Simulation summary

DFT (r2SCAN) gives a sheet of Hf3ZrSe6Te2 in Cm (1 layer) an electron affinity (EA) of 4.92 eV.